Simulation summary

Crystal  Symmetry  Case  Theory  Remark  Formation energy [eV]
RaPdO₃  P6₃mc, hexagonal  neutral palladium vacancy defect (Vac_Pd), 30-atom host supercell, chemical potentials taken from the elemental phases  PBEsol  -  4.68
YRhPt₂  P4/mmm, tetragonal  neutral yttrium-on-platinum antisite defect (Y_Pt), 32-atom host supercell, chemical potentials taken from the elemental phases  PBEsol  -  0.16
IrAsTe  Pmn2₁, orthorhombic  neutral arsenic vacancy defect (Vac_As), 24-atom host supercell, chemical potentials taken from the elemental phases  vdW-DF-cx  doubtful: it includes the strain energy of another functional's geometry  3.55
Ca₉Sn₃O₂  P3̄m1, trigonal  neutral tin vacancy defect (Vac_Sn) (site 2 of 2), 28-atom host supercell, chemical potentials taken from the elemental phases  HSE06  doubtful: it includes the strain energy of another functional's geometry  4.27
Y₂PtAl  P4/mmm, tetragonal  neutral yttrium-on-aluminum antisite defect (Y_Al), 32-atom host supercell, chemical potentials taken from the elemental phases  HSE06  doubtful: it includes the strain energy of another functional's geometry  1.79
In3AlAs2Sb2  Fmm2  neutral In vacancy (site 2 of 2), 32-atom cell, from the pure elements  MACE-MPA-0 (machine-learned potential)  -  1.55
YSc₄In₃N₈  C2/m, monoclinic  neutral nitrogen vacancy defect (Vac_N) (next to 2 In and 4 Sc), 32-atom host supercell, chemical potentials taken from the elemental phases  HSE06  doubtful: it includes the strain energy of another functional's geometry  3.00
TiAlTa₂C₄  P2/m, monoclinic  neutral tantalum-on-titanium antisite defect (Ta_Ti), 32-atom host supercell, chemical potentials taken from the elemental phases  HSE06  doubtful: it includes the strain energy of another functional's geometry  0.60
RuNiCu₉Al  P3m1, trigonal  neutral copper vacancy defect (Vac_Cu) (next to 3 Al, 10 Cu and 1 Ru), 36-atom host supercell, chemical potentials taken from the elemental phases  PBEsol  -  0.83
Ba₂Zn₄InGe₃  P4̄m2, tetragonal  neutral zinc vacancy defect (Vac_Zn) (site 1 of 3), 30-atom host supercell, chemical potentials taken from the elemental phases  r2SCAN+SOC  doubtful: it includes the strain energy of another functional's geometry  0.92
ZrVRh₆  P4/mmm, tetragonal  neutral zirconium vacancy defect (Va_Zr), 32-atom host supercell, chemical potentials taken from the elemental phases  MACE-MPA-0 (machine-learned potential)  -  4.69
ordered YSc₀.₅In₀.₅N₂  C2/m, monoclinic  neutral scandium vacancy defect (Vac_Sc) (site 1 of 2), 32-atom host supercell, chemical potentials taken from the elemental phases  MACE-MPA-0+D3(BJ) (machine-learned potential)  -  7.83